{"compound": "oxygen-vacancy–sulfur complex near the interface of an amorphous Al2O3 film on amorphous InGa3Zn2O8", "system": "within non-crystalline Al2O3, 0.7 Å from interface no. 1", "method": "HSE06 hybrid DFT", "remark": "one site in one model; its depth differs with its charge", "partial charge of the sulfur atom from intrinsic atomic orbitals, charge state +4 [e]": 0.80}